Computed values

formula & symmetry & method & longitudinal elastic constant supplied to AMSET [GPa] \\
\hline
AgNa$_{2}$P & Cmcm & strained cells' stresses (r2SCAN) & 60 \\